tetragonal Hf$_{2}$RuRh (space group P4/mmm, no. 123) (m/n superlattice, m = 1, n = 1) was studied in DFT-r2SCAN, where its density of electronic states g(E) within roughly 0.4 eV on either side of the Fermi level equals 0.639 states/eV per atom.
monoclinic Au$_{2}$MnRhS$_{4}$ (space group P2, no. 3) (m/n superlattice, m = 1, n = 1) was studied in optPBE-vdW, where its density of electronic states g(E) within roughly 0.4 eV on either side of the Fermi level equals 0.391 states/eV per atom, its spin polarization near E$_{F}$ equals -73.93 % and its largest local spin magnetic moment μ$_{spin}$ equals 1.949 μB.
rock-salt indium antimonide was studied in DFT-PBEsol, where its B$_{0}$ equals 57 GPa. In experiments on InSb (F-43m), the bulk modulus is 46.7 GPa.
Within PET-OMat-S (machine-learned potential), tetragonal TaFe$_{2}$Pt (space group P4/mmm, no. 123) is found to have a c$_{44}$ of 142.2 GPa, a Poisson's ratio (Hill) of 0.151, a longitudinal sound speed in the polycrystalline material of 3.738 km s⁻¹, a v$_{t}$ (polycrystal) of 2.397 km s⁻¹ and a Debye temperature (elastic) of 328.1 K.
Within SevenNet-l3i5 (machine-learned potential), tetragonal Yb$_{2}$Eu$_{2}$Bi$_{2}$O (space group I4/mmm, no. 139) (m/n superlattice, m = 1, n = 1) is found to have an E$_{f}$ of -1.59 eV/atom.
Within HISS, tetragonal CaPd$_{2}$SnSi (space group I4mm, no. 107) (remark: doubtful: it relaxed to a cell whose proportions differ from the given one's by over 8%) is found to have a theoretical electronic band gap of 0.00 eV.
Within SCAN+rVV10, hexagonal Ir$_{2}$GaSn (space group P$\bar{6}$m2, no. 187) is found to have a density of electronic states g(E) within roughly 0.4 eV on either side of the Fermi level of 0.552 states/eV per atom.
YNi2B2C (space group I4/mmm) was studied in DFT-HSE06, where its E$_{f}$ equals -0.52 eV/atom.
Within TM, tetragonal Pt$_{6}$AgAu (space group P4/mmm, no. 123) (m/n superlattice, m = 2, n = 2) is found to have a density of electronic states g(E) within roughly 0.4 eV on either side of the Fermi level of 0.961 states/eV per atom.
Within DFT-r2SCAN, hexagonal KAuAl$_{2}$O$_{4}$ (space group P$\bar{6}$m2, no. 187) (m/n superlattice, m = 1, n = 1) is found to have an E$_{f}$ of -2.24 eV/atom.
Within DFT (LDA), trigonal HfNbSeSTe$_{2}$ (space group P3m1, no. 156) (m/n superlattice, m = 1, n = 1) is found to have a theoretical electronic band gap of 0.00 eV.
Within WC, hexagonal VNiSi (space group P6$_{3}$/mmc, no. 194) is found to have a density of electronic states g(E) within roughly 0.4 eV on either side of the Fermi level of 0.982 states/eV per atom.
Within OFR2, orthorhombic Ti$_{3}$SnN (space group Cmcm, no. 63) (remark: doubtful: it includes the strain energy of another functional's geometry) is found to have an E$_{f}$ of -1.09 eV/atom.
Within PET-MAD-S 1.6 (machine-learned potential), trigonal Au$_{4}$In$_{4}$BiSb (space group P$\bar{3}$m1, no. 164) (m/n superlattice, m = 2, n = 2) is found to have an E$_{f}$ of -0.15 eV/atom.
tetragonal Co$_{4}$CuAg (space group P4/mmm, no. 123) (m/n superlattice, m = 1, n = 1) was studied in DFT-r2SCAN, where its density of electronic states g(E) within roughly 0.4 eV on either side of the Fermi level equals 0.717 states/eV per atom, its spin polarization near E$_{F}$ equals -64.72 % and its largest local spin magnetic moment μ$_{spin}$ equals 1.890 μB.
Within DFT-HSE06, RbAlBiH (space group R3m) is found to have a unit cell dimension a of 4.490 Å, a cell parameter along the c axis of 20.04 Å, a density of 4.590 g/cm^3, a mean nearest-neighbor separation of 2.243 Å and a mean bond length at the Bi site for 3-fold coordination of 2.772 Å.